DFT results

| formula | symmetry | case | theory | result |
|---|---|---|---|---|
| Sr3Ca3RhPd2 | P-62m | - | BEEF-vdW | formation enthalpy -0.49 eV per atom |
| (202̄3)-oriented hexagonal MoHfC₂ surface | P6₃/mmc | - | r2SCAN | surface energy σ 2.82 J/m² |
| tetragonal Ga₅ZnZr₂ | I4/mmm | - | r2SCAN | modulus of elasticity in shear 51 GPa; elastic modulus 132 GPa |
| rhombohedral ZnAg₄Ca₃As₄S₁₂ | R3 | - | r2SCAN | formation enthalpy -0.77 eV per atom |
| hexagonal Al₂SiB₂ | P6₃mc | - | r2SCAN | net spin moment 0.00 μB/atom |
| cubic Al₄Cu₃YO₁₂ | Im3̄ | - | r2SCAN | first-stage gravimetric O₂ release capacity 2.8 % |
| V3Mn5Si16 | C2/m | (132) surface | r2SCAN | surface energy σ 1.86 J/m² |
| orthorhombic Co₃O₅C | Amm2 | - | r²SCAN+rVV10 | net spin moment 0.00 μB/atom |
| orthorhombic Ac₂O₃ (actinium(III) oxide) | Pbcn | - | r2SCAN | net spin moment 0.00 μB/atom |
| TiNiSi-type SnPtLa | - | - | r2SCAN | bulk elastic modulus 99 GPa |
| hexagonal GaZnLa₃SeS₆ | P6₃ | - | r²SCAN+rVV10 | ρ_calc 4.84 g/cm3; energy above the convex hull of competing phases 10 meV/atom; E_coh 5.12 eV per atom |
| cubic Ba₁₆OTe₁₅ | Im3̄m | - | HSE06 | theoretical VBM–CBM gap 2.24 eV |
| Bi12SnO19 | R3 | - | r²SCAN+rVV10 | ρ_calc 9.26 g/cm3; energy above the convex hull of competing phases 29 meV/atom; E_coh 4.11 eV per atom |
| monoclinic Ti₈In₃O₁₇ | C2/m | point defect V_O× | r2SCAN | M_tot(with vacancy) − M_tot(pristine) -3.32 Bohr magnetons |
| rhombohedral Ag₆TeO₈ | R3̄ | - | HSE06 | theoretical minimum direct band gap 0.71 eV |
| NaLiCaMo6Se8 | P1 | - | r2SCAN | net spin moment 0.00 μB/atom |
| tetragonal ordered Nb₂Se₀.₅S₀.₅ | P4mm | - | r2SCAN | ρ_calc 7.18 g/cm3; energy above the convex hull of competing phases 22 meV/atom; E_coh 5.89 eV per atom; Fermi-level density of states 0.57 per eV per atom |
| hexagonal Al₂BeC₂ | P6₃/mmc | - | r2SCAN | theoretical VBM–CBM gap 0.20 eV |
| (101̄0)-oriented hexagonal cobalt monoxide surface | - | - | the study of adsorption in HSE06 (starting from r²SCAN's structures) | HSE06 adsorption energy of H₂O -1.17 eV; HSE06 adsorption energy of NH₃ -1.27 eV; E_ads(H₂O) − E_ads(NH₃) (HSE06) 0.10 eV |
| CuTiS2 | R3m | (11-20) surface | r2SCAN | WF 4.69 eV |
| monoclinic Zn₁₅Ni₁₃Mn₂O₃₂H₂ | Cm | - | r²SCAN+U | net spin moment 0.00 μB/atom |
| orthorhombic Na₂SiTeSe₂ | Cmc2₁ | - | r2SCAN | formation enthalpy -0.85 eV per atom |
| trigonal Fe₅MnGe₃ | P3̄1m | - | r2SCAN | formation enthalpy 0.01 eV per atom |
| monoclinic V₂HfO₆ | C2/m | - | HSE06 | theoretical minimum direct band gap 3.01 eV; ρ_calc 5.09 g/cm3; energy above the convex hull of competing phases 19 meV/atom |